First-principles data

| Formula | Symmetry | System | Functional | Remark | Result |
|---|---|---|---|---|---|
| a-SiO2 (4.1 Si-CH3/nm²) | - | etch step (*O)2Si(CH3)2 + HF(g) → (*O)SiF(CH3)2 + *OH (HF breaking the Si-O back bond), at the Si atom initially bonded to two O (1.64, 1.65 Å) and two C (1.84, 1.85 Å), 1.65 Å bond cleaved, 1.45 nm² surface cell | HSE06-D3(BJ)//r²SCAN+rVV10 | r2SCAN+rVV10 missed its lab check on barriers; may include the release of crowding strain; one patch of a glass that a learned potential made; one site of one small amorphous model | energy barrier from the adsorbed reactants to the transition state 1.44 eV; transition-state energy relative to the separated reactants 1.04 eV; backward activation energy E_a,b 1.28 eV |
| a-InGaZnO4 cooled at a rate of 270 × 10¹² K/s | - | O atom (bonded to 2 In, 1 Ga and 1 Zn; 3.66 Å from the defect) at an O vacancy (charge 0; the missing O was bonded to 2 In and 1 Ga; nearest metals In at 1.7 Å, In at 1.8 Å, Ga at 2.4 Å, Ga at 3.5 Å and In at 3.7 Å) | r2SCAN meta-GGA | such values missed their lab check; a learned potential made the glass; includes a lasting rearrangement of the glass | ¹⁷O C_Q 2.16 MHz; asymmetry η_Q of the quadrupole coupling tensor 0.46 |
| a-HfO2 with a surface OH coverage of 6.7 per nm² | - | butylphosphonic acid adsorbed, A = 1.19 nm² per cell | r²SCAN+rVV10 | not checked against measurements; one patch of a glass that a learned potential made | molecular E_ads, negative for exothermic adsorption -2.20 eV |
| diamond cubic silicon | Fd-3m | Rh in an interstitial position, M_tot = 2 μ_B at q = +1, M_tot = 1 μ_B at q = 0 | r2SCAN meta-GGA | such energies were too low in their lab check | vertical photoluminescence energy for electron capture at charge +1 0.74 eV |
| body-centered cubic molybdenum | - | - | r²SCAN + spin-orbit coupling | not checked against measurements | Fermi surface area (both spin channels included) 48.4 Å⁻²; v_F (Fermi-surface average) 9.49 ×10⁵ m/s; density of states at the Fermi level 0.540 states/(eV atom) |
| bare Ru(0001) | - | tetrakis(tert-butoxo)hafnium adsorbed on a full inhibitor layer of butylphosphonic acid (bound by BuPO3H2 → PC4H10O3* + ½ H2; 5.7 per nm²), 1.57 nm² cell | transition-state theory on rev-vdW-DF2//r²SCAN+rVV10 | not checked against measurements; the reference layer relaxed to a lower form; with estimated vibrations | decadic logarithm of the molecular desorption rate constant in s⁻¹ at 150 °C 12.9 |